Computed values

Task: estimate the r2SCAN + transition-state theory result for an O vacancy in amorphous Ga2O3 (180-atom sample no. 6) (remark: a learned potential made the glass; not checked against measurements; corrected for the glass's own relaxation).
Answer: activation energy for defect diffusion (charge +2, 100–400 °C) 1.86 eV and log D_0 (base 10, D_0 in cm²/s) from the Arrhenius relation D = D_0 exp(-E_a/kT), q = +2, 100 to 400 °C -1.2

Q: What does HSE06 (relaxed in HSE06) + transition-state theory with r2SCAN prefactors give for oxygen vacancy (V_O) in low-density amorphous InGaZnO₄ (ρ = 4.75 g/cm³) (168-atom sample no. 3) (remark: a learned potential made the glass; not checked against measurements)?
A: The activation energy for defect diffusion (charge +2, 100–400 °C) is 1.62 eV and the log D_0 (base 10, D_0 in cm²/s) from the Arrhenius relation D = D_0 exp(-E_a/kT), q = +2, 100 to 400 °C is 0.2.

Q: What does r2SCAN + transition-state theory give for oxygen vacancy in amorphous In–Zn–O (In:Zn = 2:1) (168-atom sample no. 7) (remark: a learned potential made the glass; not checked against measurements; corrected for the glass's own relaxation)?
A: The activation energy for defect diffusion (charge +2, 100–400 °C) is 1.04 eV and the log D_0 (base 10, D_0 in cm²/s) from the Arrhenius relation D = D_0 exp(-E_a/kT), q = +2, 100 to 400 °C is -1.7.

Task: estimate the DD-PBE0 + transition-state theory with r2SCAN prefactors result for H at an interstitial site in amorphous In-Ga-Zn oxide (In:Ga:Zn = 3:1:2 at. ratio) (168-atom sample no. 4) (remark: a learned potential made the glass; the activation energy is too high, to judge by measurements).
Answer: activation energy for defect diffusion (charge +1, 100–400 °C) 1.20 eV and log D_0 (base 10, D_0 in cm²/s) from the Arrhenius relation D = D_0 exp(-E_a/kT), q = +1, 100 to 400 °C -1.1

Task: estimate the HSE06 (relaxed in HSE06) + transition-state theory with r2SCAN prefactors result for H at an interstitial site in amorphous In-Ga-Zn oxide (In:Ga:Zn = 4:2:3 at. ratio) (168-atom sample no. 6) (remark: a learned potential made the glass; the activation energy is too high, to judge by measurements).
Answer: activation energy for defect diffusion (charge +1, 100–400 °C) 1.18 eV and log D_0 (base 10, D_0 in cm²/s) from the Arrhenius relation D = D_0 exp(-E_a/kT), q = +1, 100 to 400 °C -1.1

Q: What does HSE06 + transition-state theory with r2SCAN prefactors give for interstitial H in amorphous In-Ga-Zn oxide (In:Ga:Zn = 1:3:6) (154-atom sample no. 7) (remark: a learned potential made the glass; the activation energy is too high, to judge by measurements)?
A: The activation energy for defect diffusion (charge +1, 100–400 °C) is 1.15 eV and the log D_0 (base 10, D_0 in cm²/s) from the Arrhenius relation D = D_0 exp(-E_a/kT), q = +1, 100 to 400 °C is -1.2.

Q: What does r2SCAN + transition-state theory give for oxygen vacancy in amorphous In₂O₃ (180-atom sample no. 6) (remark: a learned potential made the glass; not checked against measurements; corrected for the glass's own relaxation)?
A: The activation energy for defect diffusion (charge +2, 100–400 °C) is 1.01 eV and the log D_0 (base 10, D_0 in cm²/s) from the Arrhenius relation D = D_0 exp(-E_a/kT), q = +2, 100 to 400 °C is -1.2.

Task: estimate the HISS + transition-state theory with r2SCAN prefactors result for interstitial H in amorphous In-Ga oxide (In:Ga = 1:2) (180-atom sample no. 8) (remark: a learned potential made the glass; the activation energy is too high, to judge by measurements; the highest saddle's energy is only estimated).
Answer: activation energy for defect diffusion (charge +1, 100–400 °C) 2.00 eV and log D_0 (base 10, D_0 in cm²/s) from the Arrhenius relation D = D_0 exp(-E_a/kT), q = +1, 100 to 400 °C 0.0

Q: What does DD-PBE0 + transition-state theory with r2SCAN prefactors give for a-In-Zn-O (In:Zn = 5:1) containing an H_i defect (174-atom sample no. 4) (remark: a learned potential made the glass; the activation energy is too high, to judge by measurements)?
A: The activation energy for defect diffusion (charge +1, 100–400 °C) is 1.29 eV and the log D_0 (base 10, D_0 in cm²/s) from the Arrhenius relation D = D_0 exp(-E_a/kT), q = +1, 100 to 400 °C is -1.8.

Q: What does r2SCAN + transition-state theory give for a-In-Ga-O (In:Ga = 3:1) containing an H_i defect (180-atom sample no. 8) (remark: a learned potential made the glass; the activation energy is too high, to judge by measurements)?
A: The activation energy for defect diffusion (charge +1, 100–400 °C) is 1.45 eV and the log D_0 (base 10, D_0 in cm²/s) from the Arrhenius relation D = D_0 exp(-E_a/kT), q = +1, 100 to 400 °C is -1.8.

Task: estimate the DD-PBE0 + transition-state theory with r2SCAN prefactors result for oxygen vacancy in amorphous Ga–Zn–O (Ga:Zn = 2:1) (168-atom sample no. 5) (remark: a learned potential made the glass; not checked against measurements; a lower path may be missing).
Answer: activation energy for defect diffusion (charge +2, 100–400 °C) 1.46 eV and log D_0 (base 10, D_0 in cm²/s) from the Arrhenius relation D = D_0 exp(-E_a/kT), q = +2, 100 to 400 °C -2.6

Q: What does HISS + transition-state theory with r2SCAN prefactors give for V_O in a-In-Ga-Zn-O (In:Ga:Zn = 3:1:1) (168-atom sample no. 3) (remark: a learned potential made the glass; not checked against measurements; the highest saddle's energy is only estimated)?
A: The activation energy for defect diffusion (charge +2, 100–400 °C) is 1.61 eV and the log D_0 (base 10, D_0 in cm²/s) from the Arrhenius relation D = D_0 exp(-E_a/kT), q = +2, 100 to 400 °C is -0.2.

Task: estimate the r2SCAN + transition-state theory result for oxygen vacancy in amorphous In–Ga–O (In:Ga = 1:1) (180-atom sample no. 8) (remark: a learned potential made the glass; not checked against measurements).
Answer: activation energy for defect diffusion (charge +2, 100–400 °C) 1.53 eV and log D_0 (base 10, D_0 in cm²/s) from the Arrhenius relation D = D_0 exp(-E_a/kT), q = +2, 100 to 400 °C -1.1

Task: estimate the r2SCAN + transition-state theory result for an O vacancy in amorphous In-Ga oxide (In:Ga = 1:5) (180-atom sample no. 8) (remark: a learned potential made the glass; not checked against measurements).
Answer: activation energy for defect diffusion (charge +2, 100–400 °C) 1.47 eV and log D_0 (base 10, D_0 in cm²/s) from the Arrhenius relation D = D_0 exp(-E_a/kT), q = +2, 100 to 400 °C -1.5

Q: What does HSE06 + transition-state theory with r2SCAN prefactors give for oxygen vacancy in amorphous Ga–Zn–O (Ga:Zn = 1:5) (150-atom sample no. 7) (remark: a learned potential made the glass; not checked against measurements; corrected for the glass's own relaxation)?
A: The activation energy for defect diffusion (charge +2, 100–400 °C) is 1.45 eV and the log D_0 (base 10, D_0 in cm²/s) from the Arrhenius relation D = D_0 exp(-E_a/kT), q = +2, 100 to 400 °C is -1.6.

Task: estimate the DD-PBE0 + transition-state theory with r2SCAN prefactors result for V_O in a-In-Ga-Zn-O (In:Ga:Zn = 10:1:1) (177-atom sample no. 1) (remark: a learned potential made the glass; not checked against measurements).
Answer: activation energy for defect diffusion (charge +2, 100–400 °C) 1.32 eV and log D_0 (base 10, D_0 in cm²/s) from the Arrhenius relation D = D_0 exp(-E_a/kT), q = +2, 100 to 400 °C -1.0

Task: estimate the HSE06 + transition-state theory with r2SCAN prefactors result for oxygen vacancy in amorphous In–Zn–O (In:Zn = 1:5) (150-atom sample no. 3) (remark: a learned potential made the glass; not checked against measurements; corrected for the glass's own relaxation; a lower path may be missing).
Answer: activation energy for defect diffusion (charge +2, 100–400 °C) 1.16 eV and log D_0 (base 10, D_0 in cm²/s) from the Arrhenius relation D = D_0 exp(-E_a/kT), q = +2, 100 to 400 °C -1.5

Task: estimate the HSE06 (relaxed in HSE06) + transition-state theory with r2SCAN prefactors result for H at an interstitial site in amorphous In-Ga-Zn oxide (In:Ga:Zn = 2:3:1 at. ratio) (174-atom sample no. 2) (remark: a learned potential made the glass; the activation energy is too high, to judge by measurements).
Answer: activation energy for defect diffusion (charge +1, 100–400 °C) 1.54 eV and log D_0 (base 10, D_0 in cm²/s) from the Arrhenius relation D = D_0 exp(-E_a/kT), q = +1, 100 to 400 °C -1.4

Q: What does DD-PBE0 + transition-state theory with r2SCAN prefactors give for H at an interstitial site in amorphous In-Ga-Zn oxide (In:Ga:Zn = 2:1:2 at. ratio) (161-atom sample no. 7) (remark: a learned potential made the glass; the activation energy is too high, to judge by measurements)?
A: The activation energy for defect diffusion (charge +1, 100–400 °C) is 1.40 eV and the log D_0 (base 10, D_0 in cm²/s) from the Arrhenius relation D = D_0 exp(-E_a/kT), q = +1, 100 to 400 °C is -0.7.

Task: estimate the HISS + transition-state theory with r2SCAN prefactors result for V_O in a-In-Ga-Zn-O (In:Ga:Zn = 1:1:4) (156-atom sample no. 5) (remark: a learned potential made the glass; not checked against measurements; the highest saddle's energy is only estimated; corrected for the glass's own relaxation).
Answer: activation energy for defect diffusion (charge +2, 100–400 °C) 1.46 eV and log D_0 (base 10, D_0 in cm²/s) from the Arrhenius relation D = D_0 exp(-E_a/kT), q = +2, 100 to 400 °C -1.5

Q: What does HSE06 + transition-state theory with r2SCAN prefactors give for V_O in a-In-Ga-Zn-O (In:Ga:Zn = 2:1:1) (171-atom sample no. 5) (remark: a learned potential made the glass; not checked against measurements)?
A: The activation energy for defect diffusion (charge +2, 100–400 °C) is 1.47 eV and the log D_0 (base 10, D_0 in cm²/s) from the Arrhenius relation D = D_0 exp(-E_a/kT), q = +2, 100 to 400 °C is -1.7.

Q: What does HISS + transition-state theory with r2SCAN prefactors give for H at an interstitial site in amorphous In-Ga-Zn oxide (In:Ga:Zn = 1:2:1 at. ratio) (171-atom sample no. 7) (remark: a learned potential made the glass; the activation energy is too high, to judge by measurements)?
A: The activation energy for defect diffusion (charge +1, 100–400 °C) is 1.13 eV and the log D_0 (base 10, D_0 in cm²/s) from the Arrhenius relation D = D_0 exp(-E_a/kT), q = +1, 100 to 400 °C is -1.5.

Q: What does DD-PBE0 + transition-state theory with r2SCAN prefactors give for a-Ga-Zn-O (Ga:Zn = 1:1) containing an H_i defect (162-atom sample no. 2) (remark: a learned potential made the glass; the activation energy is too high, to judge by measurements)?
A: The activation energy for defect diffusion (charge +1, 100–400 °C) is 1.15 eV and the log D_0 (base 10, D_0 in cm²/s) from the Arrhenius relation D = D_0 exp(-E_a/kT), q = +1, 100 to 400 °C is -1.2.

Task: estimate the r2SCAN + transition-state theory result for a-In-Zn-O (In:Zn = 1:1) containing an H_i defect (162-atom sample no. 7) (remark: a learned potential made the glass; the activation energy is too high, to judge by measurements).
Answer: activation energy for defect diffusion (charge +1, 100–400 °C) 1.13 eV and log D_0 (base 10, D_0 in cm²/s) from the Arrhenius relation D = D_0 exp(-E_a/kT), q = +1, 100 to 400 °C -1.4